## clean Co(0001), S atom (bonded to 3 O and C) of intact adsorbed MeSO3H, surface coverage 1.19 nm⁻²
PBEsol ΔSCF on r2SCAN+rVV10 geometries results
remark: its lab check passed, but had no case like this; at best metastable, as a reacted form is lower
S 2p3/2 BE (vs. EF, one-point calibration to experiment): 168.10 eV

## clean monoclinic ZrO2(-111) slab, S atom (in ClOS; bonded to O and Cl, and to O of the surface) of reacted SOCl2 (split into ClOS (on O and Zr) and Cl (on Zr)), surface coverage 0.75 nm⁻²
HSE06 ΔSCF on r2SCAN+rVV10 geometries results
remark: its lab check passed, but had no case like this; other products may be lower; less sure, as electrons probably drifted into a level that the hole pulls down
binding energy Eb of the sulfur 2p3/2 level with respect to the vacuum level of the surface without adsorbates (calibrated to one measured line): 172.94 eV

## zinc-blende ZnS(110), with one H2S for each top Zn, a third of them split into SH and H, surface S atom (bonded to H and Zn; accepting an H bond from O, donating an H bond to S; 0.1 Å above the adsorbate-free surface's top heavy atom) beside reacted O3 (split into HO2 (with H from the slab, on S) and HOS (with SH from the slab, on Zn)), coverage 0.82 per nm²
PBEsol ΔSCF on r2SCAN+rVV10 geometries results
remark: its lab check passed, but had no case like this; the surface is metastable, as it has a lower form; other products may be lower
binding energy Eb of the sulfur 2p3/2 level with respect to the vacuum level of the surface without adsorbates (calibrated to one measured line): 166.45 eV
ΔEB(S 2p3/2) relative to the substrate line: -0.03 eV

## bare Cu(111), S atom (bonded to 2 C, and to 2 Cu of the surface) of intact adsorbed Et2S, coverage 1.14 per nm²
r2SCAN ΔSCF on r2SCAN+rVV10 geometries results
remark: its lab check passed, but had no case like this
S 2p3/2 BE (vs. EF, one-point calibration to experiment): 163.69 eV

## bare amorphous Al2O3, S atom (in C2H5S; bonded to C, and to Al of the surface) of reacted EtSH (split into C2H5S (on Al) and H (on O)), coverage 0.90 per nm²
PBEsol ΔSCF on r2SCAN+rVV10 geometries results
remark: its lab check passed, but had no case like this; one small patch, and a learned potential made the glass; other products may be lower
binding energy Eb of the sulfur 2p3/2 level with respect to the vacuum level of the surface without adsorbates (calibrated to one measured line): 167.08 eV

## clean anatase TiO2(101), S atom (bonded to H and C, and to Ti of the surface) of intact adsorbed EtSH, surface coverage 0.86 nm⁻²
PBEsol ΔSCF on r2SCAN+rVV10 geometries results
remark: its lab check passed, but had no case like this
binding energy Eb of the sulfur 2p3/2 level with respect to the vacuum level of the surface without adsorbates (calibrated to one measured line): 168.93 eV